TPSS run on rhombohedral mercury aluminum sulfide Hg₃Al₂S₆ (space group R3), Sn on the Al site (site 1 of 2), site fraction 1/6 (remark: doubtful: it includes the strain energy of another functional's geometry) finished: substitution energy = 2.2 eV
DFT-PBE run on CuPt-ordered InGaAs₂ (space group R3m), P on the As site (next to 1 Ga and 3 In), site fraction 1/14 (remark: doubtful: it includes the strain energy of another functional's geometry) finished: substitution energy = -0.1 eV
WC run on cubic intermetallic PdCd₃ (space group Pm3̄m), Pt on the Pd site, site fraction 1/8 (remark: doubtful: it includes the strain energy of another functional's geometry) finished: substitution energy = 0.2 eV
DFT-PBEsol run on rhombohedral Co3 Ge1 Pd1 Si3 (space group R3), Sb on the Ge site, site fraction 1/4 finished: substitution energy = 1.5 eV
DFT-PBEsol run on chalcopyrite CdSiAs2 (space group I-42d), In substituting for Cd, 1 in 8 finished: substitution energy = 0.7 eV
DFT-r2SCAN run on C15 YIr₂ (space group Fd3̄m), Zr on the Y site, site fraction 1/8 finished: substitution energy = 0.5 eV
DFT-PBEsol run on rhombohedral Ge1 Si3 Sn1 (space group R3m), Al on the Si site (site 2 of 6), site fraction 1/18 (remark: doubtful: it relaxed to a cell whose proportions differ from the given one's by over 8%) finished: substitution energy = 0.3 eV
MACE-MPA-0 (machine-learned potential) run on S3 Sb4 Te3, Cl on the S site (5-fold site) in a sheet, site fraction 1/6 finished: substitution energy = -0.8 eV